First-principles data

- monoclinic GeHf4SnN8 (space group Pm): HSE06 (remark: doubtful: it includes the strain energy of another functional's geometry) ΔE_mix vs. Pm GeSn5N8 and Pm GeHf5N8 3.200 meV atom⁻¹